| Compound | Space group | Case | Functional | Remark | Result |
|---|---|---|---|---|---|
| gallium zinc oxide (amorphous, 1 Ga per 2 Zn) | - | hydroxyl's O at interstitial H (charge +1) | LAK with a full core hole on r2SCAN geometries | such values missed their lab check; a learned potential made the glass; most sites include a lasting rearrangement of the glass | mean O K-edge NEXAFS onset of the 3 sites having 2 Zn as bonded neighbours (threshold of 0.25 Mb, spectra broadened by 1 eV and calibrated to the experimental peak of ZnO) 533.37 eV; mean O K-edge NEXAFS onset of the 9 sites having 3 Zn as bonded neighbours (threshold of 0.25 Mb, spectra broadened by 1 eV and calibrated to the experimental peak of ZnO) 533.71 eV; normalized first moment of the O K-edge absorption spectrum over 528–548 eV (1 eV broadening, calibrated to the measured ZnO peak, 27-site average) 539.45 eV; spectral centre of mass of the O K-edge absorption (528 to 548 eV, 1 eV smearing, calibrated using the measured peak of ZnO, minimum among 27 sites) 538.59 eV; O K-edge absorption centroid (528–548 eV, 1 eV broadening, calibrated to the measured ZnO peak, maximum over 27 sites) 539.95 eV; 1σ scatter in the centre of gravity of the oxygen K-edge absorption among 27 sites 0.31 eV |
| BH3* → BH2* + H* on acac-precovered Ru(10-15) (1.8 acac/nm²) | - | 1.69 nm² cell, acac: acetylacetonate | optB88-vdW//rev-vdW-DF2 | the same calculation in rev-vdW-DF2 missed its lab check on clean surfaces' barriers; the barrier may be too high, as the path starts above the reactants' lowest state; any barrier to entering the layer is left out | transition-state energy referenced to the vapour-phase reactant -2.27 eV |
| polar orthorhombic (Pca21) HfO2 with La on 6.25% of the cation sites and Nb on 6.25% of the cation sites | - | (001) film at 0% biaxial strain, one quasi-random Hf28La2Nb2O64 cell, lowest unconstrained path found for polarization reversal in 32 formula units | HSE06 on r2SCAN+rVV10 geometries | - | calculated band gap Eg (at the transition state) 4.6 eV |
| non-crystalline In–Ga–Zn oxide with [In]:[Ga]:[Zn] = 5:1:3 | - | In atom (bonded to 5 O; 3.75 Å from the defect) at an O vacancy (charge +2; the missing O was bonded to 1 In and 3 Zn; nearest metals Zn at 2.2 Å, In at 2.2 Å, Zn at 2.3 Å, Zn at 2.3 Å and In at 2.8 Å) | HSE06 on r2SCAN geometries | such values missed their lab check, which had only other elements; a learned potential made the glass | ¹¹⁵In C_Q -143 MHz |
| bare Ta(110) | - | ordered monolayer of the phosphonic acid C4H11O3P (R-PO(OH)2 → RPO3H* + ½ H2, R = butyl), 5.21 molecules per nm², 2 per cell | rev-vdW-DF2 | this kind of calculation missed its lab check; such tilts were far too large | mean polar angle of the tail axes w.r.t. the surface normal 24 degrees |
| gaseous SeCl4 | - | name: selenium tetrachloride | G0W0@ωB97X-D3(BJ)//ωB97X-D3(BJ) | not checked against measurements | binding energy of the occupied level numbered 9 from the HOMO, degenerate sets counted once 22.2 eV; binding energy of the occupied level numbered 10 from the HOMO, degenerate sets counted once 24.8 eV; binding energy of the occupied level numbered 11 from the HOMO, degenerate sets counted once 26.7 eV; binding energy of the occupied level numbered 12 from the HOMO, degenerate sets counted once 29.0 eV |
| InAlP2 | #115 | W_In | DD-RSH-CAM | spin-orbit coupling matters here, and is left out; less sure for a partly filled d or f shell | trap level Et − Ev (0/+1) 1.38 eV; trap depth Ec − Et (0/+1) 1.00 eV; trap level Et − Ev (-1/0) 2.04 eV; trap depth Ec − Et (-1/0) 0.33 eV |
| gallium arsenide (GaAs) | - | W_Ga, most stable geometry for each charge state | HSE06 | - | principal value of the isotropic elastic dipole tensor, P, for q = +1 and EF = E_VBM (positive = expansive) 2.3 eV |